{"compound": "GaSiS3", "space_group": "P-31m", "method": "ensemble Monte Carlo (on r²SCAN's valleys corrected by HSE06)", "remark": "with couplings borrowed from higher states", "electron drift velocity reduction from E_peak to 2E_peak [%]": 11, "maximum electron drift velocity [10⁷ cm/s]": 0.82, "field strength at which the electron drift velocity rises to 90% of its maximum [kV/cm]": 230, "Monte Carlo electron mobility along the field [cm²/(V s)]": 54, "ensemble-averaged electron energy at a field strength of 100 kV/cm [eV]": 0.051, "average electron velocity over the first 50 nm at 100 kV/cm [10⁷ cm/s]": 0.43}
{"compound": "NbIr2", "space_group": "I41/amd", "system": "(112) surface", "method": "DFT-r2SCAN", "E_surf [J/m²]": 2.80}
{"compound": "Tl2Cu2SnTe4", "space_group": "Fmm2, no. 42", "method": "Boltzmann equation in r²SCAN", "mean ratio of phonon line width to phonon frequency at 300 K (DFT-BTE, r2SCAN) [%]": 14.92}
{"compound": "Bi4Sb3Te", "space_group": "P-3m1, no. 164", "system": "wavelength: 633, thickness: 10", "method": "r²SCAN+rVV10", "colour coordinate b*": -3, "chroma in the L*a*b* color space": 3, "solar absorptivity of a planar surface [%]": 30, "light transmittance τv of a layer of thickness 10 nm under daylight illumination [%]": 8, "bandwidth of hyperbolic dispersion [eV]": 0.00, "variation of reflectance R with polarisation at 633 nm [points]": 5}
{"compound": "Sc5GeS5", "space_group": "C2/m, no. 12", "method": "DFT-r2SCAN", "r2SCAN λ⟨ω²⟩ with spin-orbit correction where applied [meV²]": 155, "logarithmically averaged phonon energy ħω_log [meV]": 26.6}
{"compound": "V2Ru2Ge", "space_group": "R-3m", "method": "DFT-r2SCAN", "elastic shear modulus [GPa]": 131, "modulus of elasticity [GPa]": 336}
{"compound": "CuGa5S8", "space_group": "C2, no. 5", "method": "DFT-r2SCAN", "elastic shear modulus [GPa]": 32, "modulus of elasticity [GPa]": 80}
{"compound": "ilmenite-type lithium metaarsenate", "method": "an optimally tuned hybrid (PBE-based)", "tuned short-range Hartree–Fock exchange fraction [%]": 27.0, "second central moment of the Wannier function used in the tuning procedure [Å²]": 0.82}
{"compound": "Ba3LaO4", "space_group": "C2/m", "method": "DFT-r2SCAN", "r2SCAN square-wire resistivity ρ (w = 8 nm, T = 300 K, any SOC correction included) [μΩ-cm]": 58.9, "Drude relaxation time at 300 K [fs]": 11.9, "ρph(77 K) from Ziman's formula (r2SCAN, with any SOC correction) [μΩ-cm]": 4.10, "plasma energy ħω_p (r2SCAN) [eV]": 3.52, "temperature coefficient of the phonon-limited resistivity at 300 K (r2SCAN, with any spin-orbit correction) [% per K]": 0.385, "r2SCAN electrical resistivity anisotropy ratio (max/min, including any SOC correction)": 1.19}
{"compound": "o-ytterbium manganite", "method": "r²SCAN+U", "crystal density [g/cm^3]": 8.37, "E_hull (compound itself excluded from the hull) [meV atom⁻¹]": 25, "DOS at the Fermi level [per eV per atom]": 0.65}
{"compound": "Ba3Ca2Si2N6", "space_group": "C2/c, no. 15", "method": "DFT-r2SCAN", "atomic volume [Å³ per atom]": 17.2}
{"compound": "B2 MnZn", "method": "Meep, on r²SCAN", "extinction ratio of the wire-grid polariser at a wavelength of 365 nm [dB]": 43.1, "wire-grid polarizer transmittance at 365 nm [%]": 62}